DFT results

Calculations on YCuSTe (R-3m) with PBEsol yield a directional harmonic mean hole mass ⟨1/m_h*⟩⁻¹ of 0.438 mₑ.